Calculated properties

Hf2Ge3Si in Pmma was studied in DFT (r2SCAN), where its shear modulus equals 81 GPa and its elastic modulus equals 200 GPa.
Within r²SCAN+rVV10, Cu3Ta7O19 in P63/m is found to have a shear modulus of 48 GPa and an elastic modulus of 133 GPa.
GeSi3 in P-4m2 was studied in DFT (r2SCAN), where its shear modulus equals 66 GPa and its elastic modulus equals 160 GPa.
Within DFT (r2SCAN), DyZrSn in I4/mmm is found to have a shear modulus of 41 GPa and an elastic modulus of 105 GPa.
Sc3RuSi3 in C2/m was studied in DFT (r2SCAN), where its shear modulus equals 78 GPa and its elastic modulus equals 193 GPa.
La4Te3S in Pm-3m was studied in r²SCAN+rVV10, where its shear modulus equals 27 GPa and its elastic modulus equals 72 GPa.
Within DFT (r2SCAN), Y7ScO12 in C2/c is found to have a shear modulus of 67 GPa and an elastic modulus of 176 GPa.
Within DFT (r2SCAN), AgCuHgSiS4 in Pc is found to have a shear modulus of 22 GPa and an elastic modulus of 60 GPa.
Rh3Te8 in R-3 was studied in DFT (r2SCAN), where its shear modulus equals 47 GPa and its elastic modulus equals 113 GPa.
RbIn2As2 in C2/m was studied in r²SCAN+rVV10, where its shear modulus equals 14 GPa and its elastic modulus equals 36 GPa.
Within DFT (r2SCAN), Sc3Ni8Au in R3m is found to have a shear modulus of 76 GPa and an elastic modulus of 197 GPa.
Zn2VO4 in P4122 was studied in DFT (r2SCAN), where its shear modulus equals 61 GPa and its elastic modulus equals 164 GPa.
Within DFT (r2SCAN), ScZr2Ga2 in P4/mbm is found to have a shear modulus of 68 GPa and an elastic modulus of 168 GPa.
MgHg2Te3 in Imm2 was studied in DFT (r2SCAN), where its shear modulus equals 14 GPa and its elastic modulus equals 37 GPa.
Within r²SCAN+rVV10, Hf4TaN4 in I4/m is found to have a shear modulus of 162 GPa and an elastic modulus of 404 GPa.
Within DFT (r2SCAN), TaMo2C2 in R-3m is found to have a shear modulus of 115 GPa and an elastic modulus of 305 GPa.
Sc2GeTe4 in C2/m was studied in DFT (r2SCAN), where its shear modulus equals 27 GPa and its elastic modulus equals 65 GPa.
Within DFT (r2SCAN), CaTh4As5 in Immm is found to have a shear modulus of 50 GPa and an elastic modulus of 128 GPa.
Within DFT (r2SCAN), Zr2CoNi in Fm-3m is found to have a shear modulus of 49 GPa and an elastic modulus of 131 GPa.
Within r²SCAN+rVV10, Mg2GeS4 in Pnma is found to have a shear modulus of 33 GPa and an elastic modulus of 83 GPa.
Within DFT (r2SCAN), Bi8S3 in R-3m is found to have a shear modulus of 15 GPa and an elastic modulus of 38 GPa.
Within r²SCAN+rVV10, Ag2ZnSiTe4 in I-4 is found to have a shear modulus of 17 GPa and an elastic modulus of 46 GPa.
Within r²SCAN+rVV10, MoCr2 in Fd-3m is found to have a shear modulus of 62 GPa and an elastic modulus of 174 GPa.
Within r²SCAN+D4, 1T'-TaTe2 in C2/m is found to have a shear modulus of 24 GPa and an elastic modulus of 59 GPa.